DFT results

r²SCAN predicts that indium monoantimonide (#53) (under uniaxial strain of +1.5% in the [001] direction) has a density of states within about 0.4 eV of the Fermi level of 0.508 states/eV per atom, an energy relative to the unstrained cell of 1.684 meV/atom and a uniaxial stress, positive in tension of 1.348 GPa.

HSE gives Mn5Pt4Au (#123) (FM ordering) a density of states within about 0.4 eV of the Fermi level of 0.257 states/eV per atom, a spin polarisation near the Fermi level of -13.38 % and a largest spin moment on one atom of 4.401 μB.

mBEEF predicts that CrRhNi2 (#22) (+1.2% equibiaxial strain in (001)) has a density of states within about 0.4 eV of the Fermi level of 1.000 states/eV per atom, a spin polarisation near the Fermi level of -17.83 % and a largest spin moment on one atom of 2.988 μB.

DFT-LDA gives Hf5Al4 (P63/mcm) a density of states within about 0.4 eV of the Fermi level of 0.836 states/eV per atom.

GGA-PBEsol predicts that BaSb7O9 (#123) has a density of states within about 0.4 eV of the Fermi level of 0.155 states/eV per atom.

r²SCAN predicts that Co5Pd2 (#71) (spin polarization neglected) has a density of states within about 0.4 eV of the Fermi level of 2.035 states/eV per atom.

optB88-vdW predicts that W3ZrS6Te2 (#44) (under uniaxial strain of +2% in the [001] direction) has a density of states within about 0.4 eV of the Fermi level of 0.406 states/eV per atom.

PBEsol+D3 predicts that arsenic(II) sulfide (#36) (at 4.5 GPa) has a density of states within about 0.4 eV of the Fermi level of 0.359 states/eV per atom.

PBEsol+SOC predicts that CoPt2Ni8 (#12) (-1% equibiaxial strain in (010)) has a density of states within about 0.4 eV of the Fermi level of 1.404 states/eV per atom, a largest spin moment on one atom of 1.834 μB and a largest orbital moment on one atom, in size of 0.082 μB.

DFT-LDA gives NiSb4Te7 (P-3m1) (remark: doubtful: the average over energy may be far from the value at the Fermi level itself, and can even change the other way) a density of states within about 0.4 eV of the Fermi level of 0.459 states/eV per atom.

TM gives W3MoCu2Al10 (#123) (+1% equibiaxial strain in (001)) (remark: doubtful: the average over energy may be far from the value at the Fermi level itself, and can even change the other way) a density of states within about 0.4 eV of the Fermi level of 0.169 states/eV per atom.

optB88-vdW gives MoSn3S5Se3 (#8) a density of states within about 0.4 eV of the Fermi level of 0.482 states/eV per atom.